DFT results

Within r2SCAN on r2SCAN+rVV10 geometries, the reaction Si-N + CH3OH → Si-OCH3 + H-N of one molecule with one Si-N bond in hydrogenated amorphous silicon nitride (a-SiN:H, 20 at.% H, Si44N62H26 supercell) (at one 1.76 Å bond picked as typical, with the attacked Si bonded to 4 N, and the leaving N to 1 H and 2 Si at angles of 103° and 121° to the bond) (remark: barely checked against measurements; the glass is a bond-switching model; other bonds change too; probably about 0.2 eV too low, to judge by coupled cluster on molecules; includes the molecule's move from another atom, where it may react more easily; the attacked bond doesn't fully break) is found to have an activation energy relative to the molecule's lowest-energy state next to the bond of 1.77 eV.

Within optB88-vdW//r2SCAN+rVV10, the reaction Hf(OtBu)4 → C16H35HfO4* + H* (by C-H scission; Hf(OtBu)4 = tetrakis(tert-butoxo)hafnium) on bare Pt(111) (1.67 nm² cell) (remark: r2SCAN+rVV10 missed its lab check on barriers; its electronic state is in doubt) is found to have an activation energy from the adsorbed state of 0.83 eV and an energy of the transition state with respect to the separated reactants of -1.47 eV.

The etch step (*Si)GeH3 → *SiH + GeH2(g) (GeH2 leaving) on Si(111) whose top-layer Si atoms each carry one H (1.15 nm² cell) was studied in rev-vdW-DF2//r2SCAN+rVV10 (remark: r2SCAN+rVV10 missed its lab check on barriers; a lower path may exist; the products lie above the transition state; the saddle covers only part of the step), where its kinetic barrier equals 1.34 eV and its overall activation barrier including product desorption (maximum energy increase from any state to a subsequent one) equals 2.01 eV.

Within r2SCAN+rVV10, the reaction C5H10F3OSi* + H* → C5H11F3OSi at a full inhibitor layer of (dimethylamino)dimethyl(3,3,3-trifluoropropyl)silane (bound by SiMe2(C2H4CF3)(NMe2) + H* → SiC5H10F3* + C2H7N; 1.8 per nm²) on a-Al2O3 with a surface OH coverage of 7.2 per nm² (1.11 nm² cell) (remark: this method missed its lab check on layers' densities and losses; one patch of a glass that a learned potential made; the slab has a lower form) is found to have an energy barrier to reaction of 1.31 eV, a reaction energy with products adsorbed of 1.27 eV, a reaction energy to the separated products of 2.58 eV and a byproduct desorption energy, E_des of 1.30 eV.

The reaction MoOF4 → MoF4* + O* on pristine (100) surface of TiN (1.16 nm² cell) was studied in r2SCAN+rVV10 (remark: this method missed its lab check on barriers), where its activation energy from the adsorbed state equals 2.14 eV and its energy of the transition state with respect to the separated reactants equals -3.12 eV.

The etch step (*O)3GeF + HF(g) + H2O(g) → (*O)2GeF2 + *OH + H2O(g) (HF breaking the Ge-O back bond, with H2O as the proton's relay; Ge in place of the reacting Si atom) on α-cristobalite SiO2(101) surface with 4.9 single silanols/nm² (1.63 nm² cell) was studied in rev-vdW-DF2//r2SCAN+rVV10 (remark: r2SCAN+rVV10 missed its lab check on barriers; a barrierless path may exist; a higher saddle may lie on the way; a lower path may exist; the saddle covers only a later part of the step), where its activation barrier relative to the adsorbed reactants equals 1.02 eV and its energy of the transition state with respect to the infinitely separated reactants equals -0.31 eV.

The etch step *HfBr2 + HBr(g) → *HfBr2-Br + H (on 1 O) (HBr splitting its H-Br bond; once the site has reacted with 2 HBr) on adsorbate-free m-HfO2(001) (1.06 nm² cell) was studied in rev-vdW-DF2//r2SCAN+rVV10 (remark: not checked against measurements; the surface is metastable, as it has a lower form), where its activation barrier relative to the adsorbed state equals 0.06 eV, its ETS − E_separated reactants equals -0.20 eV and its overall barrier height, max(Ej − Ei) for state j after state i equals 0.06 eV.

The ligand transfer F* + AlCl(CH3)2 → CH3* + AlFCl(CH3), which hands CH3 to a top Al atom (originally bonded to 6 F) on sixfold-coordinated site on the α-AlF3 (01-12) surface (1.92 nm² cell) was studied in rev-vdW-DF2//r2SCAN+rVV10 (remark: r2SCAN+rVV10 missed its lab check on barriers; a higher saddle may lie on the way; a lower path may exist; the barrier may be largely the molecule's release from another site; the saddle may be that of another motion), where its activation barrier relative to the adsorbed state equals 1.37 eV, its ETS − E_separated reactants equals -0.54 eV, its barrier for the reverse step, starting from the adsorbed products equals 1.84 eV and its overall activation barrier including product desorption (maximum energy increase from any state to a subsequent one) equals 2.46 eV.

The reaction Si(nBu)(OH)3 → Si(nBu)(OH)2* + OH* (Si(nBu)(OH)3 = butyltrihydroxysilane) on Ru(0001) (clean surface) (1.01 nm² cell) was studied in rev-vdW-DF2//r2SCAN+rVV10 (remark: r2SCAN+rVV10 missed its lab check on barriers), where its activation energy from the adsorbed state equals 0.25 eV and its energy of the transition state with respect to the separated reactants equals -1.08 eV.

The reaction BuSH → SBu* + H* (by S-H scission; BuSH = butanethiol) on Ir(111) (clean surface) (1.02 nm² cell) was studied in optB88-vdW//r2SCAN+rVV10 (remark: r2SCAN+rVV10 missed its lab check on barriers), where its activation energy from the adsorbed state equals 0.28 eV and its energy of the transition state with respect to the separated reactants equals -1.41 eV.

Within RPBE//r2SCAN+rVV10, the etch step (*N)2(*NH)SnF + HF(g) + H2O(g) → (*N)2SnF2···*NH2 + H2O(g) (HF adding across the Sn-N back bond (to *NH), with H2O as the proton's relay; Sn in place of the reacting Si atom) on β-Si3N4(0001) with 6.0 NH2 and 6.0 NH per nm² (1.50 nm² cell) (remark: r2SCAN+rVV10 missed its lab check on barriers; a lower path may exist) is found to have an activation barrier relative to the adsorbed reactants of 1.64 eV, an energy of the transition state with respect to the infinitely separated reactants of 0.87 eV and a ΔE‡_rev (adsorbed products → TS) of 1.57 eV.

The reaction SiH3CH3(g) → SiH3* + CH3* (dissociative adsorption) at neighbouring atoms of two dimers in one row (bare Ge and bare Ge) on otherwise H-saturated Si(001)(2×1) (2.36 nm² cell) was studied in rev-vdW-DF2//r2SCAN+rVV10 (remark: r2SCAN+rVV10 missed its lab check on barriers), where its activation barrier relative to the adsorbed state equals 1.19 eV, its ETS − E(separated reactants) equals 0.63 eV, its activation energy of the reverse reaction equals 2.43 eV and its overall kinetic barrier (largest cumulative energy climb between any state and a later one) equals 1.19 eV.

Within HSE06-D3(BJ)//r2SCAN+rVV10, the reaction Ge-H* + BCl3 → Ge-BCl2* + HCl (ligand exchange on a hydrogen-ended surface) on dimerized Ge(100)-(2×1), θ(H) = 1 ML, one H on every dimer atom (1.28 nm² cell) (remark: not checked against measurements) is found to have an activation barrier relative to the adsorbed state of 1.39 eV, an ETS − E(separated reactants) of 0.97 eV, a ΔE‡_rev (adsorbed products) of 0.83 eV and an effective energy barrier including the desorption step (largest climb from any state to any later state) of 1.39 eV.

Within rev-vdW-DF2//r2SCAN+rVV10, the reaction Mg(C5H5)2(g) + H* → MgC5H5* + C5H6(g) (exchange with a surface group; the molecule's C atom bonds to the surface group's H atom, and the rest of the molecule stays on the surface) at a surface N adatom on H-covered AlN(0001)-2×2 with N adatoms (1.00 nm² cell) (remark: not checked against measurements; a higher saddle may lie on the way; the saddle covers only a later part of the step) is found to have an energy barrier measured from the start of the path of 1.10 eV, an ETS − E(separated reactants) of 0.52 eV, a ΔE‡_rev (adsorbed products) of 0.59 eV and an effective energy barrier including the desorption step (largest climb from any state to any later state) of 1.10 eV.

Within rev-vdW-DF2//r2SCAN+rVV10, the reaction O-H* + SiMe3(NMe2) → O-SiMe3* + HNMe2 (first ligand exchange) on GaAs(110) surface terminated by one OH per top-layer Ga and one H per top-layer As (1.35 nm² cell) (remark: r2SCAN+rVV10 missed its lab check on barriers) is found to have an activation barrier relative to the adsorbed state of 0.72 eV, an ETS − E(separated reactants) of 0.04 eV, a ΔE‡_rev (adsorbed products) of 1.32 eV and an effective energy barrier including the desorption step (largest climb from any state to any later state) of 0.72 eV.

Within rev-vdW-DF2 on r2SCAN+rVV10 geometries, the reaction Si-H + H2 → Si-H + H2 of one molecule with one Si-H bond in hydrogenated amorphous Si network (H12Si108) in which 10% of the atoms are H (at one 1.49 Å bond picked as typical, with the attacked Si bonded to 1 H and 3 Si, and the leaving H to 1 Si) (remark: barely checked against measurements; a learned potential made the glass; other bonds change too; probably about 0.2 eV too low, to judge by coupled cluster on molecules) is found to have an activation energy relative to the molecule's lowest-energy state next to the bond of 2.20 eV.

Within RPBE//r2SCAN+rVV10, the reaction H* + H* → H2(g) (recombinative desorption) at neighbouring atoms of two dimers in one row (Si-H and Si-H) on otherwise clean 2×1-reconstructed Si(001) with the first atom's dimer partner replaced by one Sb atom (2.36 nm² cell) (remark: r2SCAN+rVV10 missed its lab check on barriers; a bare dimer is flat rather than buckled in some state) is found to have a ΔE‡ of 2.07 eV and a ΔE‡_rev (adsorbed products) of 0.10 eV.

Within HSE06-D3(BJ)//r2SCAN+rVV10, the reaction MoO2Cl* + H2 → (MoO2Cl·H2)* (with its H-H bond parted) on amorphous MoO3 with 4.1 OH per nm² (a model of molybdenum's native oxide), carrying the product of O-H* + MoO2Cl2 → O-MoO2Cl* + HCl (1.46 nm² cell) (remark: not checked against measurements; a structure isn't fully relaxed; one patch of a glass that a learned potential made; the path was followed in a higher electronic state; the precursor's own reaction is doubtful) is found to have an activation energy from the adsorbed state of 1.74 eV and an energy of the transition state with respect to the separated reactants of 1.70 eV.

The reaction O-H* + O-Hf(NEtMe)3* → (O)2Hf(NEtMe)2* + HNEtMe (later ligand exchange; following O-H* + Hf(NEtMe)4 → O-Hf(NEtMe)3* + HNEtMe; the grafted Hf is bonded to one O and one OH of the surface) on hydroxyl-terminated hexagonal La2O3(0001) with a surface OH density of 10.0 nm⁻² (1.20 nm² cell) was studied in rev-vdW-DF2//r2SCAN+rVV10 (remark: r2SCAN+rVV10 missed its lab check on barriers), where its ΔE‡ equals 0.29 eV, its ΔE‡_rev (adsorbed products) equals 0.75 eV and its effective energy barrier including the desorption step (largest climb from any state to any later state) equals 0.69 eV.

The reaction F* + H* → HF (ligand's removal by adsorbed hydrogen; following HF → F* + H*) on clean (111) surface of Rh (0.99 nm² cell) was studied in rev-vdW-DF2//r2SCAN+rVV10 (remark: not checked against measurements; its electronic state is in doubt; r2SCAN+rVV10's magnetism here may be an artefact), where its ΔE‡ equals 0.76 eV and its ΔE‡_rev (adsorbed products) equals 0.55 eV.

Within RPBE//r2SCAN+rVV10, the reaction AlCH3(g) + H* → AlH(CH3)* (insertion in a surface bond) at a surface Si atom on 4H-SiC(0001) covered with H (0.98 nm² cell) (remark: not checked against measurements) is found to have an activation barrier relative to the adsorbed state of 0.63 eV, an ETS − E(separated reactants) of 0.73 eV, a ΔE‡_rev (referenced to an intermediate) of 1.54 eV and an overall kinetic barrier (largest cumulative energy climb between any state and a later one) of 0.73 eV.

The etch step *GaCl + HCl(g) → *GaCl-Cl + H (on 1 N) (HCl splitting its H-Cl bond) on GaN(0001), with three Cl for every four top Ga atoms (at a site where one N atom starts bonded to Ga at 1.93, Ga at 1.94, Ga at 1.95, Ga at 1.98 Å, 1.05 nm² cell) was studied in rev-vdW-DF2//r2SCAN+rVV10 (remark: not checked against measurements; a higher saddle may lie on the way; a lower path may exist; the polar slab has an unscreened field; the saddle covers only a later part of the step), where its activation barrier relative to the adsorbed state equals 2.13 eV, its ETS − E_separated reactants equals 1.95 eV and its overall barrier height, max(Ej − Ei) for state j after state i equals 2.13 eV.

The reaction OH* + aniline → NHPh* + H2O (surface group's replacement) on hydroxylated monoclinic ZrO2(-111) with 4.5 bridging OH/nm² (1.33 nm² cell) was studied in rev-vdW-DF2//r2SCAN+rVV10 (remark: not checked against measurements; the barrier may be largely the molecule's release from another site; the product isn't quite the equation's), where its activation barrier relative to the adsorbed state equals 0.28 eV, its ETS − E(separated reactants) equals -0.97 eV, its ΔE‡_rev (adsorbed products) equals 0.02 eV and its effective energy barrier including the desorption step (largest climb from any state to any later state) equals 1.38 eV.

Within HSE06-D3(BJ)//r2SCAN+rVV10, the reaction Br* + H* → HBr(g) (recombinative desorption) at two bonded surface atoms (Ge-Br and Sn-H) on H-covered Ge(110) surface, apart from the reacting sites (1.36 nm² cell) (remark: r2SCAN+rVV10 missed its lab check on barriers) is found to have a ΔE‡ of 1.77 eV, a ΔE‡_rev (adsorbed products) of 0.24 eV and an effective energy barrier including the desorption step (largest climb from any state to any later state) of 1.91 eV.